formula  case  method  remark  net GPC (Co, 400 °C) [atoms/nm²]  net GPC (Si, 400 °C) [atoms/nm²]
ABC-type thermal ALD of CoSi on Co/Si-terminated CoSi(100) (A = Co(iPr-dad)2, B = Si2Cl6, C = H2)  doses: 10 Pa for 2 s then 100 Pa for 10 s then 100 Pa for 10 s, with 5 s purges, iPr-dad: 1,4-diisopropyl-1,4-diazabutadiene  a mean-field microkinetic model on rev-vdW-DF2 (worse than guessing on published processes)  this model missed its lab check; growth from the precursor alone may be false; the model has no sink for the precursor's carbon, so any that stays limits growth; some by-products' volatility is assumed; self-limited growth, off the film's composition  1.3  0.48